* trigonal ZrTiAs2 (P-3m1): DFT-HSE06 near-Fermi-level density of states (DOS, window half-width ≈ 0.2 eV) 0.515 states/eV per atom
* rhombohedral HgZn4S2Se3 (R3m): SG4 electron band mass 0.09 m_e
* orthorhombic LaRhPt (Imma): r2SCAN-L near-Fermi-level density of states (DOS, window half-width ≈ 0.2 eV) 0.665 states/eV per atom
* Na2OsZnC6N6 (Fm-3m): MACE-MPA-0 (machine-learned potential) mean atomic volume 18.9 Å³/atom
* TiMn2Ga (Fm-3m): DFT (LDA) total magnetic moment per atom 0.71 μB per atom
* rhombohedral ScNaS2 (R-3m): DFT-PBEsol formation enthalpy -1.80 eV/atom
* BaMnAs (P4/nmm): vdW-DF-C09 formation enthalpy -0.54 eV/atom
* tetragonal Hf4PtCu (P4/mmm): PBEsol+SOC near-Fermi-level density of states (DOS, window half-width ≈ 0.2 eV) 0.599 states/eV per atom
* cubic TiTaMnPt (F-43m): GW (G0W0@PBE) near-Fermi-level density of states (DOS, window half-width ≈ 0.2 eV) 1.063 states/eV per atom, avg. Fermi velocity vF 2.971 10⁵ m/s
* RuPtNiAl3 (P4mm): SOGGA11 near-Fermi-level density of states (DOS, window half-width ≈ 0.4 eV) 0.326 states/eV per atom
* trigonal Fe2Co3Ge (P-3m1), -2% uniaxial strain along [0001]: rev-vdW-DF2 total magnetic moment per atom 1.64 μB per atom
* trigonal Pt2CuAl2 (P3m1): DFT-HSE06 formation enthalpy -0.78 eV/atom
* tetragonal Ir2ZnAl (I4/mmm): optB88-vdW near-Fermi-level density of states (DOS, window half-width ≈ 0.4 eV) 0.304 states/eV per atom
* trigonal Pt7Ni2 (P-31m): PBEsol+SOC total magnetic moment per atom 0.32 μB per atom
* MgPb4SSe4 (R3m): vdW-DF2 mean atomic volume 38.1 Å³/atom
* tetragonal Sr3AsFBr2 (P4/mmm): PET-MAD-S 1.6 (machine-learned potential) mean atomic volume 32.5 Å³/atom